First-principles data

[r2SCAN meta-GGA] RhPdPtCu (space group P4mm): DOS(EF) (with SOC) = 0.68 per eV per atom
[r²SCAN+U] ZnVF6 (space group P-1): average partial charge on zinc by Bader partitioning = 1.58 e, average partial charge on vanadium by Bader partitioning = 2.47 e, average partial charge on fluorine by Bader partitioning = -0.67 e
[r2SCAN meta-GGA] Pd3 Te1 (space group Fm-3m): average partial charge on palladium by Bader partitioning = -0.10 e, average partial charge on tellurium by Bader partitioning = 0.31 e
[r2SCAN meta-GGA] Mg3Ni2Si (space group Fd-3m): ħω_p (intraband, unscreened) = 4.35 eV, lowest plasmon frequency = 15.81 eV, localized surface plasmon resonance quality factor −ε1/ε2 at 633 nm = 0.36, solar absorptance αs (opaque) = 37 %, visible transmittance T_vis at a film thickness of 10 nm = 20 %, ⟨ε2^inter⟩ (800–2500 nm) = 32
[r²SCAN+U+rVV10] Ag1 Cl5 Mn1 Tl1 (space group P-1): Vzz at the Tl nucleus = 5.20 ×10²¹ V/m², Tl-site field-gradient asymmetry parameter = 0.32, Vzz at the Mn nucleus = 1.18 ×10²¹ V/m², Mn-site field-gradient asymmetry parameter = 0.44, unsigned quadrupole coupling constant (QCC) of Mn = 9.44 MHz, frequency of the uppermost Mn NQR line = 2.74 MHz
[r²SCAN+U+rVV10] Cs2Cu2MnCl6 (space group C2/m): ⟨μ_spin(Mn)⟩ including induced moments = 5 Bohr magnetons
[r2SCAN meta-GGA] As1 Ni1 V6 (space group Pm-3): reflectance at 450 nm = 61 %, reflectance at 550 nm = 65 %, reflectance at 633 nm = 67 %, reflectance at 650 nm = 68 %
[r2SCAN meta-GGA] Ag1 Ca1 Pt1 Sr1 (space group Amm2) (remark: metallic, and in good metals electrons carry most of the heat): Pugh's ratio B/G = 2.19, longitudinal elastic wave velocity (vl) = 3.38 km s⁻¹, shear-wave speed cs = 1.80 km s⁻¹, Debye velocity = 2.01 km s⁻¹, ΘD = 201 K, κ_min = 0.44 W/m·K
[r2SCAN meta-GGA] Nb2PdS5 (space group C2/m): elastic constant C44 = 23.0 GPa, elastic constant C55 = 1.2 GPa, elastic constant C66 = 33.2 GPa, elastic constant C15 = -1.4 GPa, elastic constant C25 = -0.4 GPa, elastic constant C35 = 2.7 GPa
[r2SCAN meta-GGA] Y4Ir3 (space group R-3m), 193Ir Mössbauer spectrum: site-averaged isomer shift δIS (rel. to Ir metal) = 1.92 mm/s
[r²SCAN+rVV10 shifted to the HSE06 gap] Eu1 Fr1 Sb1 (space group P4/nmm): static index of refraction (electronic only) = 2.53, optical dielectric constant = 6.38, n at 589 nm = 2.41, birefringence Δn at long wavelengths = 0.036, Δn(589 nm) = 0.129, energy at which direct absorption first reaches 1 per micrometre = 1.67 eV
[r²SCAN+rVV10] Bi1 In2 Sr1 (space group P4/mmm): reflectance trough wavelength = 440 nm, reflectance at the dip = 67 %